Computed values

Ta$_{3}$N$_{5}$ [Cmcm], Cu$_{\mathrm{i}}$ | r²SCAN with HSE06 band edges (remark: a lower state may be missing; a further charge may be stable) | q$_{max}$ (stable charge states) 3 e | lowest charge state that is stable 0.00 e
gas-phase dissociation RhMe(CO)2 → Rh(CO)2 + CH3 | CCSD(T)//ωB97X-D3(BJ) (remark: not checked against measurements) | bond dissociation energy (BDE) at 0 K 2.36 eV